First-principles data

crystal, system, method, remark, segregation energy relative to the same defect in bulk Al3Sc (negative = favourable) [eV]
diffusion of the pair of substitutional Ge and a vacancy on Al sites along the Σ5 (210)[001] symmetric tilt grain boundary in L12 Al3Sc, -, RPBE, not checked against measurements, -1.13
diffusion of the interstitial H along the coincidence interface of Al3Sc(111) with Si-terminated 3C-SiC(111), "matched at 4:13 surface cells, rotated by 13.9°, SiC strained by 4.1% and 4.1%", PBEsol, the same calculation in r2SCAN missed its lab check; an idealized interface, -0.74